triclinic Al₃Ga₃PN₅ (P1, triclinic)
functional: PBEsol
mass density: 4.435 g/cm3
mean distance to the closest neighbouring atom: 1.942 angstrom
a: 5.614 angstrom
lattice parameter b: 5.627 angstrom
lattice parameter c: 5.640 angstrom
average nearest-neighbor distance around Ga (CN = 3): 1.971 angstrom

rutile VO2 (P42/mnm), (001) surface, 7.0 Å film
functional: PBE+U
largest atomic spin magnetic moment: 1.230 μB

rhombohedral GeBi₂Se₂Te₂ (R3m, rhombohedral), sheet, 1 layer
functional: LDA
remark: doubtful
electron affinity (EA): 5.11 eV

GeTiO₃, sheet
functional: HSE03
IP: 6.20 eV

rhombohedral Pb₄GeSeTe₄ (R3m, rhombohedral), (112̄0) slab, 8.8 Å film
functional: PBEsol
calculated min. direct gap: 0.803 eV

monoclinic NiWO₄ (P2/c, monoclinic), Cr_Ni, 1 in 4
functional: PBE
substitutional energy: -2.27 eV

AlAs, Be_Al, 1 in 16
functional: PBEsol
a: 5.652 angstrom
mean dopant–neighbour distance over the 4 closest atoms: 2.279 angstrom
volume change per atom: -1.736 %

Ca3P2O8 (R-3m), neutral O vacancy (2-fold site), 52-atom cell, from the pure elements
functional: PBE
remark: doubtful: it includes the strain energy of another functional's geometry
formation energy E_f: 4.41 eV